Formula, Case, Functional, Remark, Initial-state Ga 1s binding-energy shift (relative to its element's mean in the defect-free film) [eV], Initial-state Ga 1s binding-energy shift (relative to the same atom without the defect) [eV]
"amorphous multicomponent oxide with In, Ga and Zn cations in a mole ratio of 1:4:1", "Ga atom (bonded to 4 O; 3.30 Å from the defect) at interstitial H (charge +1; as a hydroxyl; nearest metals Zn at 2.4 Å, Ga at 2.5 Å, Ga at 2.5 Å, In at 2.7 Å and In at 2.8 Å)", r2SCAN, "not checked against measurements; a learned potential made the glass; without the cell's charged background, about 0.2 eV higher per unit of positive charge; with the core hole its sign may differ", -0.48, 0.11
amorphous Ga-Zn oxide (Ga:Zn = 1:1), "Ga atom (bonded to 4 O; 2.07 Å from the defect) at an O vacancy holding one H (charge +1; as H on metal; the missing O was bonded to 2 Ga and 1 Zn; nearest metals Ga at 1.5 Å, Ga at 2.1 Å, Zn at 2.3 Å, Ga at 3.3 Å and Ga at 3.4 Å)", r2SCAN, "not checked against measurements; a learned potential made the glass; without the cell's charged background, about 0.2 eV higher per unit of positive charge; with the core hole its sign may differ", 0.33, 0.25
amorphous Ga-Zn oxide (Ga:Zn = 1:2), "Ga atom (neighbours O at 1.87, 1.90, 2.04 and 2.04 Å; H at 1.66 Å; nearest metal Zn at 2.96 Å; 1.66 Å from the defect) at interstitial H (charge -1; as H on metal; nearest metals Ga at 1.7 Å, Zn at 1.7 Å, Ga at 2.6 Å, Zn at 2.9 Å and Zn at 3.3 Å)", r2SCAN, "not checked against measurements; a learned potential made the glass; usually not the lowest form at this charge; without the cell's charged background, about 0.2 eV higher per unit of positive charge; with the core hole its sign may differ", 0.37, 0.68
amorphous In-Ga oxide (In:Ga = 1:5), "Ga atom (bonded to 5 O; 3.87 Å from the defect) at interstitial H (charge -1; as H on metal; nearest metals Ga at 1.6 Å, In at 2.1 Å, Ga at 3.0 Å, Ga at 3.0 Å and Ga at 3.3 Å)", r2SCAN, "not checked against measurements; a learned potential made the glass; usually not the lowest form at this charge; without the cell's charged background, about 0.2 eV higher per unit of positive charge; with the core hole its sign may differ", -0.58, -0.44
amorphous Ga-Zn oxide (Ga:Zn = 2:1), "Ga atom (bonded to 4 O; 3.61 Å from the defect) at interstitial H (charge +1; as a hydroxyl; nearest metals Ga at 2.3 Å, Zn at 2.6 Å, Zn at 2.6 Å, Ga at 3.1 Å and Zn at 3.1 Å)", r2SCAN, "not checked against measurements; a learned potential made the glass; without the cell's charged background, about 0.2 eV higher per unit of positive charge; with the core hole its sign may differ", -0.58, -0.07
amorphous GaZnO_x (Ga/Zn = 5/1), "Ga atom (bonded to 6 O; 3.50 Å from the defect) at an O vacancy holding one H (charge +1; as H on metal; the missing O was bonded to 3 Ga; nearest metals Ga at 1.7 Å, Ga at 2.3 Å, Ga at 2.5 Å, Ga at 2.9 Å and Ga at 3.3 Å)", r2SCAN, "not checked against measurements; a learned potential made the glass; without the cell's charged background, about 0.2 eV higher per unit of positive charge; with the core hole its sign may differ", -0.54, 0.06
Ga2O3 in the amorphous phase, "Ga atom (bonded to 5 O; 2.65 Å from the defect) at interstitial H (charge +1; as a hydroxyl; nearest metals Ga at 2.4 Å, Ga at 2.7 Å, Ga at 3.1 Å, Ga at 3.3 Å and Ga at 3.3 Å)", r2SCAN, "not checked against measurements; a learned potential made the glass; without the cell's charged background, about 0.2 eV higher per unit of positive charge; with the core hole its sign may differ", 0.34, 0.08
amorphous InGaO_x (In/Ga = 1/1), "Ga atom (bonded to 4 O; to 5 O without the defect; 2.17 Å from the defect) at an O vacancy (charge +2; the missing O was bonded to 3 Ga; nearest metals Ga at 2.2 Å, Ga at 2.2 Å, Ga at 2.8 Å, Ga at 2.9 Å and Ga at 3.5 Å)", r2SCAN, "not checked against measurements; a learned potential made the glass; without the cell's charged background, about 0.2 eV higher per unit of positive charge; with the core hole its sign may differ", 0.20, 0.11
"amorphous multicomponent oxide with In, Ga and Zn cations in a mole ratio of 3:2:1", "Ga atom (bonded to 5 O; 3.53 Å from the defect) at an O vacancy with one H 3.5 Å away (charge -1; as H on metal; the missing O was bonded to 1 Ga and 3 Zn; the metals nearest to the vacant site are Zn at 1.5 Å, Ga at 1.7 Å, Zn at 2.0 Å, In at 3.3 Å and Ga at 3.5 Å)", r2SCAN, "not checked against measurements; a learned potential made the glass; metals trap two of the electrons, and in HSE06 such forms are almost never as stable as charge +1; without the cell's charged background, about 0.2 eV higher per unit of positive charge; with the core hole its sign may differ", -0.13, 0.16
amorphous InGaO_x (In/Ga = 1/2), "Ga atom (neighbours O at 1.85, 1.90, 2.04, 2.30 and 2.32 Å; H at 1.62 Å; nearest metal In at 2.96 Å; 1.62 Å from the defect) at interstitial H (charge -1; as H on metal; nearest metals Ga at 1.6 Å, In at 2.1 Å, Ga at 2.8 Å, Ga at 2.8 Å and Ga at 2.8 Å)", r2SCAN, "not checked against measurements; a learned potential made the glass; usually not the lowest form at this charge; without the cell's charged background, about 0.2 eV higher per unit of positive charge; with the core hole its sign may differ", 0.03, -0.28
amorphous In-Ga-Zn oxide (In:Ga:Zn = 2:3:1), "Ga atom (bonded to 5 O; 3.79 Å from the defect) at interstitial H (charge -1; as H on metal; nearest metals Ga at 1.6 Å, In at 1.9 Å, Ga at 2.9 Å, In at 3.3 Å and Ga at 3.4 Å)", r2SCAN, "not checked against measurements; a learned potential made the glass; usually not the lowest form at this charge; includes a lasting rearrangement of the glass; without the cell's charged background, about 0.2 eV higher per unit of positive charge; with the core hole its sign may differ", 0.11, 0.22
amorphous InGaZnO4 of low density (5.24 g/cm³), "Ga atom (bonded to 5 O; 3.87 Å from the defect) at an O vacancy with one H 2.5 Å away (charge -1; as H on metal; the missing O was bonded to 2 In and 2 Zn; the metals nearest to the vacant site are In at 1.7 Å, Zn at 1.8 Å, In at 2.1 Å, Zn at 2.3 Å and Ga at 3.4 Å)", r2SCAN, "not checked against measurements; a learned potential made the glass; it may ionize in a larger cell; metals trap two of the electrons, and in HSE06 such forms are almost never as stable as charge +1; without the cell's charged background, about 0.2 eV higher per unit of positive charge; with the core hole its sign may differ", -0.15, -0.03